Computed values

With r²SCAN, we obtain for tetragonal Ca2BeSi2O7 (P-42_1m, No. 113) (remark: signs depend on the cell's orientation) an electrons' part of the Pockels coefficient (r41) of 0.05 pm/V and an electrons' part of the Pockels coefficient (r63) of 0.05 pm/V.
Calculations on hexagonal Rb2S2 (rubidium sulfide) (P-62m, No. 189) with r2SCAN and r2SCAN+rVV10 (remark: signs depend on the cell's orientation) yield an electrons' part of the Pockels coefficient (r11) of -0.13 pm/V.
Calculations on orthorhombic SnS (tin sulfide) (Cmc2_1, No. 36) with r2SCAN and r2SCAN+rVV10 (remark: signs depend on the cell's orientation) yield an electrons' part of the Pockels coefficient (r33) of -2.29 pm/V, an electrons' part of the Pockels coefficient (r13) of -2.16 pm/V, an electrons' part of the Pockels coefficient (r51) of -1.97 pm/V, an electrons' part of the Pockels coefficient (r23) of 1.85 pm/V and an electrons' part of the Pockels coefficient (r42) of 1.69 pm/V.
With r²SCAN, we obtain for orthorhombic CaAg2GeS4 (I222, No. 23) (remark: signs depend on the cell's orientation) an electrons' part of the Pockels coefficient (r63) of 0.64 pm/V, an electrons' part of the Pockels coefficient (r41) of 0.67 pm/V and an electrons' part of the Pockels coefficient (r52) of 0.54 pm/V.
With r²SCAN, we obtain for monoclinic Ag2B2SeS3 (C2, No. 5) (remark: signs depend on the cell's orientation) an electrons' part of the Pockels coefficient (r32) of -1.47 pm/V, an electrons' part of the Pockels coefficient (r61) of 0.81 pm/V, an electrons' part of the Pockels coefficient (r12) of 0.86 pm/V, an electrons' part of the Pockels coefficient (r43) of -1.57 pm/V, an electrons' part of the Pockels coefficient (r63) of -0.73 pm/V and an electrons' part of the Pockels coefficient (r52) of -0.66 pm/V.
Calculations on LaBiAl2O6 (Imm2) with r²SCAN (remark: signs depend on the cell's orientation) yield an electrons' part of the Pockels coefficient (r51) of 1.17 pm/V, an electrons' part of the Pockels coefficient (r33) of 0.39 pm/V, an electrons' part of the Pockels coefficient (r13) of 1.13 pm/V, an electrons' part of the Pockels coefficient (r42) of 0.07 pm/V and an electrons' part of the Pockels coefficient (r23) of 0.07 pm/V.
With r2SCAN and r2SCAN+rVV10, we obtain for orthorhombic C2H6N4O4PRb (Fdd2, No. 43) (remark: signs depend on the cell's orientation) an electrons' part of the Pockels coefficient (r42) of 0.66 pm/V, an electrons' part of the Pockels coefficient (r51) of -0.56 pm/V, an electrons' part of the Pockels coefficient (r13) of -0.52 pm/V, an electrons' part of the Pockels coefficient (r23) of 0.57 pm/V and an electrons' part of the Pockels coefficient (r33) of -0.03 pm/V.
With r2SCAN and r2SCAN+rVV10, we obtain for monoclinic AuPS2 (Pm, No. 6) (remark: signs depend on the cell's orientation) an electrons' part of the Pockels coefficient (r42) of -0.90 pm/V, an electrons' part of the Pockels coefficient (r31) of -2.50 pm/V, an electrons' part of the Pockels coefficient (r53) of -1.92 pm/V, an electrons' part of the Pockels coefficient (r11) of 1.38 pm/V, an electrons' part of the Pockels coefficient (r23) of -0.65 pm/V and an electrons' part of the Pockels coefficient (r62) of -0.36 pm/V.